DFT results

r2SCAN gives Y3Cu5 intermetallic (Cmcm) a V/N of 18.8 Å³/atom.

r2SCAN gives LaTaN3 (Cm) a V/N of 13.9 Å³/atom.